DFT results

Crystal  Space group  Method  Remark  Result
MgGe2O5  P-1  r²SCAN with HSE06 band edges  -  p type limit above valence band 1.44 eV; n type limit below conduction band 0.56 eV
La3AgO6  P2/m  r²SCAN with HSE06 band edges  only lower bounds  p type limit above valence band 0.95 eV
SrCuScSe2S  Cmcm, #63  r²SCAN with HSE06 band edges  -  p type limit above valence band -0.58 eV; n type limit below conduction band 0.46 eV
spinel CdSc2Se4  -  r²SCAN+rVV10 with HSE06 band edges  -  p type limit above valence band -0.20 eV; n type limit below conduction band -0.57 eV
LaCuTeS  P2_1/c, #14  r²SCAN with HSE06 band edges  -  p type limit above valence band -0.37 eV; n type limit below conduction band 0.36 eV
CaO2  C2/c  r²SCAN with HSE06 band edges  only lower bounds  p type limit above valence band -0.60 eV; n type limit below conduction band 2.66 eV
ZrS3  Cmcm  r²SCAN+rVV10 with HSE06 band edges  -  p type limit above valence band -0.37 eV; n type limit below conduction band -0.60 eV
MgZnTe2  I-42d  r²SCAN+rVV10 with HSE06 band edges  -  p type limit above valence band -0.09 eV; n type limit below conduction band 0.50 eV
Y6MoO12  R-3, #148  r²SCAN with HSE06 band edges  only lower bounds  p type limit above valence band 1.59 eV; n type limit below conduction band 0.28 eV
RhSb2  P2_1/c, #14  r²SCAN with HSE06 band edges  only lower bounds  p type limit above valence band -0.78 eV; n type limit below conduction band -1.24 eV
Lu5GaS9  P-1, #2  r²SCAN with HSE06 band edges  -  p type limit above valence band 0.70 eV; n type limit below conduction band 0.15 eV
CdS  P63mc  r²SCAN+rVV10 with HSE06 band edges  -  p type limit above valence band -0.09 eV; n type limit below conduction band -0.87 eV
MgCdTeSe  R3m, #160  r²SCAN+rVV10 with HSE06 band edges  -  p type limit above valence band -0.39 eV; n type limit below conduction band -0.14 eV
Ca3Ti2O7  Cmc21  r²SCAN with HSE06 band edges  -  p type limit above valence band 1.50 eV; n type limit below conduction band -0.84 eV
TbErAg2Se4  Cmm2  r²SCAN with HSE06 band edges  -  p type limit above valence band -0.24 eV; n type limit below conduction band 0.89 eV
AgCu2PS4  I-42m, #121  r²SCAN with HSE06 band edges  only lower bounds  p type limit above valence band -0.81 eV; n type limit below conduction band 1.48 eV
Mg2TeSe  P3m1, #156  r²SCAN+rVV10 with HSE06 band edges  -  p type limit above valence band 0.07 eV
CaMgB14  Imma, #74  r²SCAN with HSE06 band edges  -  p type limit above valence band -0.19 eV; n type limit below conduction band 0.36 eV
HfI4  C2/c, #15  r²SCAN+rVV10 with HSE06 band edges  only lower bounds  p type limit above valence band -0.32 eV; n type limit below conduction band -0.78 eV
La3CoWO6S3  P63/m  r²SCAN with HSE06 band edges  only lower bounds  p type limit above valence band 0.15 eV; n type limit below conduction band 0.28 eV
Bi3InMo2O12  C2/c, #15  r²SCAN with HSE06 band edges  -  p type limit above valence band 1.41 eV
orthorhombic LaScO3  Pnma  r²SCAN with HSE06 band edges  only lower bounds  p type limit above valence band 0.78 eV; n type limit below conduction band 0.33 eV
HgZnS2  Pmn2_1, #31  r²SCAN with HSE06 band edges  -  p type limit above valence band -0.13 eV; n type limit below conduction band -0.15 eV
Ag2InGaO4  P-3m1, #164  r²SCAN with HSE06 band edges  only lower bounds  p type limit above valence band -0.45 eV; n type limit below conduction band -0.40 eV
α-quartz GeO2  P3121  r²SCAN with HSE06 band edges  only lower bounds  p type limit above valence band 1.39 eV
Li8Nb2O9  P-1, #2  r²SCAN with HSE06 band edges  -  p type limit above valence band 1.19 eV
CsSbF6  R-3, #148  r²SCAN with HSE06 band edges  only lower bounds  p type limit above valence band 0.80 eV; n type limit below conduction band 0.45 eV
monoclinic Y4Al2O9  -  r²SCAN with HSE06 band edges  -  p type limit above valence band 1.38 eV; n type limit below conduction band 0.61 eV
berlinite (AlPO4)  P3121  r²SCAN with HSE06 band edges  only lower bounds  p type limit above valence band 0.60 eV
Ca6GaN5  P6_3/mcm, #193  r²SCAN with HSE06 band edges  -  p type limit above valence band 0.77 eV; n type limit below conduction band -0.98 eV
BaSe3  P-421m  r²SCAN+rVV10 with HSE06 band edges  -  p type limit above valence band -0.36 eV; n type limit below conduction band 0.25 eV
chalcopyrite GaAlN2  -  r²SCAN with HSE06 band edges  -  p type limit above valence band 0.19 eV; n type limit below conduction band -0.76 eV